{"compound": "Mo1 S4 Zr1", "space_group": "P6̄m2", "method": "GFN1-xTB (tight binding)", "remark": "doubtful: it relaxed to a cell whose proportions differ from the given one's by over 8%", "incompressibility [GPa]": 53}
{"compound": "SnC5Si2", "space_group": "P3m1", "method": "GFN1-xTB (tight binding)", "incompressibility [GPa]": 211}
{"compound": "Al2 Sc2 Sn1", "space_group": "P4/mbm", "method": "PET-OMat-S (machine-learned potential)", "incompressibility [GPa]": 71}
{"compound": "RhMn", "space_group": "Pm-3m", "method": "MACE-MPA-0 (machine-learned potential)", "incompressibility [GPa]": 192}
{"compound": "Li1 O6 Ta1 Te1", "space_group": "Imma", "method": "MACE-MPA-0 (machine-learned potential)", "incompressibility [GPa]": 105}
{"compound": "C3 N1 Ta2 W2", "space_group": "Fmm2", "method": "MACE-MPA-0 (machine-learned potential)", "incompressibility [GPa]": 395}
{"compound": "cuprite-type Ag₂O", "method": "PBE", "incompressibility [GPa]": 70}
{"compound": "B2 RuGa", "space_group": "Pm3̄m", "method": "SevenNet-l3i5 (machine-learned potential)", "incompressibility [GPa]": 200}
{"compound": "bcc Cr", "method": "PBEsol", "incompressibility [GPa]": 285, "expt.": "bulk modulus = 160.1 GPa (293 K)"}
{"compound": "Hf1 N6 Nb4 Ta1", "space_group": "P3m1", "method": "MACE-MPA-0 (machine-learned potential)", "incompressibility [GPa]": 377}
{"compound": "Mo1 Na1 S3", "space_group": "Pm3̄m", "method": "PET-MAD-S 1.6 (machine-learned potential)", "incompressibility [GPa]": 93}
{"compound": "Fe1 Ga4", "space_group": "Im3̄m", "method": "MACE-MPA-0 (machine-learned potential)", "incompressibility [GPa]": 92}
{"compound": "Cd1 Hf1 O7 Si2", "space_group": "C2", "method": "SevenNet-0 (machine-learned potential)", "incompressibility [GPa]": 147}
{"compound": "Pt1 S4 Sn1", "space_group": "P3̄m1", "method": "optB88-vdW", "incompressibility [GPa]": 44}
{"compound": "In", "space_group": "Im3̄m", "method": "PBE", "incompressibility [GPa]": 33, "expt.": "In (I4/mmm): bulk modulus = 42 GPa"}
{"compound": "3C-Ag", "method": "PBEsol", "incompressibility [GPa]": 113, "expt.": "bulk modulus = 101 GPa (fcc, 298 K)"}